Computed values

We ran PBEsol on HSE06 geometries on a Ge dangling bond (backed by three Ge) with added F (charge 0; 0.1 Å into the amorphous HfO2 from the interface; nearest its centre are F at 0.9 Å, Ge at 0.9 Å and Ge at 2.6 Å) in a stack of HfO2 on Ge(001) (remark: atoms' shifts narrowly missed their lab check; one small model of the interface; includes a wider rearrangement of the stack; atoms move off their sites) and found that its defect-induced Ge 2p core-level binding-energy shift without final-state effects, for an individual atom 0.9 Å from the defect centre is 0.12 eV, its defect-induced Ge 2p core-level binding-energy shift without final-state effects, for an individual atom 2.6 Å from the defect centre is -0.16 eV, its defect-induced Ge 2p core-level binding-energy shift without final-state effects, for an individual atom 2.7 Å from the defect centre is -0.22 eV, its defect-induced Ge 2p core-level binding-energy shift without final-state effects, for an individual atom 2.9 Å from the defect centre is -0.20 eV, its defect-induced O 1s core-level binding-energy shift without final-state effects, for an individual atom 3.1 Å from the defect centre is 0.12 eV and its initial-state contribution to the defect-induced O 1s binding-energy shift ΔE$_B$ of an individual atom 3.2 Å from the defect center (algebraically lower of 2 distinct shifts at that distance) is -0.18 eV.
When a Ge dangling bond (backed by three Ge) with added F (charge 0; 0.7 Å into the Ge from the interface; nearest its centre are F at 0.9 Å, Ge at 0.9 Å and Ge at 2.6 Å) in a stack of nitrogen-containing GeO$_2$ on the (001) surface of germanium is calculated with PBEsol on HSE06 geometries (remark: atoms' shifts narrowly missed their lab check; one small model of the interface), the defect-induced Ge 2p core-level binding-energy shift without final-state effects, for an individual atom 0.9 Å from the defect centre is 0.38 eV, the defect-induced Ge 2p core-level binding-energy shift without final-state effects, for an individual atom 2.6 Å from the defect centre is -0.03 eV, the defect-induced Ge 2p core-level binding-energy shift without final-state effects, for an individual atom 2.8 Å from the defect centre is 0.03 eV, the defect-induced Ge 2p core-level binding-energy shift without final-state effects, for an individual atom 2.9 Å from the defect centre is 0.05 eV, the defect-induced O 1s core-level binding-energy shift without final-state effects, for an individual atom 3.2 Å from the defect centre is -0.24 eV and the defect-induced O 1s core-level binding-energy shift without final-state effects, for an individual atom 3.4 Å from the defect centre is -0.06 eV.
We ran PBEsol on HSE06 geometries on a Ge dangling bond (backed by three Ge) with added F (charge 0; 0.1 Å into the amorphous Al2O3 from the interface; nearest its centre are F at 1.0 Å, Ge at 1.0 Å and O at 2.0 Å) in a stack of Al$_2$O$_3$-on-germanium system with (001) substrate orientation (remark: atoms' shifts narrowly missed their lab check; one small model of the interface; includes a wider rearrangement of the stack) and found that its defect-induced Ge 2p core-level binding-energy shift without final-state effects, for an individual atom 1.0 Å from the defect centre is 0.77 eV, its defect-induced O 1s core-level binding-energy shift without final-state effects, for an individual atom 2.0 Å from the defect centre is 2.29 eV, its defect-induced Ge 2p core-level binding-energy shift without final-state effects, for an individual atom 2.6 Å from the defect centre is 0.04 eV, its defect-induced Al 2p core-level binding-energy shift without final-state effects, for an individual atom 2.6 Å from the defect centre is 0.11 eV, its defect-induced O 1s core-level binding-energy shift without final-state effects, for an individual atom 2.7 Å from the defect centre is -0.09 eV and its defect-induced Ge 2p core-level binding-energy shift without final-state effects, for an individual atom 2.8 Å from the defect centre is 0.07 eV.